First-principles data

Formula & Symmetry & System & Method & Remark & Result \\
\hline
low quartz (SiO$_2$) & - & P$_{O}$, net spin 0 μB at charge +5 and 1 μB at charge +4 & DD-r2SCAN & it has rearranged away from the named sites; an unsure charge correction; such values missed their lab check & vertical optical emission energy, conduction band to defect, charge +5 before capture 4.57 eV; E$_{opt}$ (vertical), electron photoionization to the conduction band from charge +4 9.76 eV; vertical emission energy for recombination of a valence band hole with the defect in charge state +4 0.82 eV; vertical photoionization energy for hole emission from charge state +5 6.01 eV \\
4H-SiC & P63mc & interstitial B, net spin 0 μB at charge +1 and 1 μB at charge 0, in a metastable form at charge +1 & r²SCAN & one charge is never the lowest (negative U); such energies were too low in their lab check & vertical optical emission energy, conduction band to defect, charge +1 before capture 0.55 eV; E$_{opt}$ (vertical), electron photoionization to the conduction band from charge 0 1.48 eV; vertical emission energy for recombination of a valence band hole with the defect in charge state 0 1.13 eV; vertical photoionization energy for hole emission from charge state +1 2.05 eV \\